Computed values

vdW-DF-cx gives InNbCl5 in Imma, orthorhombic (remark: doubtful: it includes the strain energy of another functional's geometry) a formation enthalpy of -1.30 eV/atom. r²SCAN+rVV10 predicts that HfZrRuCo in F-43m, cubic has a formation enthalpy of -0.55 eV/atom. MACE-MPA-0 (machine-learned potential) gives Mn4Co3Ni in I4/mmm, tetragonal a formation enthalpy of -0.05 eV/atom. BEEF-vdW predicts that Sn3SiC6 in R3m, rhombohedral has a formation enthalpy of 1.26 eV/atom. MS0 gives Au3Cu3P2S8 in P1, triclinic (remark: doubtful: it includes the strain energy of another functional's geometry) a formation enthalpy of -0.11 eV/atom. r²SCAN+SOC gives Pd9AgBi2 in P4/mmm a formation enthalpy of -0.15 eV/atom. r2SCAN predicts that LuCuZnAs2 in P3m1, trigonal has a formation enthalpy of -0.76 eV/atom. PET-OMat-S (machine-learned potential) predicts that KNaMnH6 in P4/nmm, tetragonal has a formation enthalpy of -0.09 eV/atom. LDA predicts that In4PAs2Sb in P-4m2, tetragonal (remark: doubtful: it includes the strain energy of another functional's geometry) has a formation enthalpy of -0.16 eV/atom. PBEsol predicts that Cu2HgGeSe2Te2 in C2, monoclinic has a formation enthalpy of -0.13 eV/atom. r2SCAN gives OsNi4 in Immm a formation enthalpy of 0.11 eV/atom. PBEsol gives Fe4Co8Al3Si in Pm-3m, cubic a formation enthalpy of -0.37 eV/atom. MACE-MPA-0 (machine-learned potential) gives LiYbSn in P-6m2, hexagonal a formation enthalpy of -0.58 eV/atom. LDA gives C7H4Br2O in P2_1/m, monoclinic (remark: doubtful: it includes the strain energy of another functional's geometry) a formation enthalpy of -0.08 eV/atom. r²SCAN+rVV10 predicts that AgNCO in Pm, monoclinic has a formation enthalpy of 0.38 eV/atom. r2SCAN predicts that Sr4N2FBr in R-3m has a formation enthalpy of -1.84 eV/atom.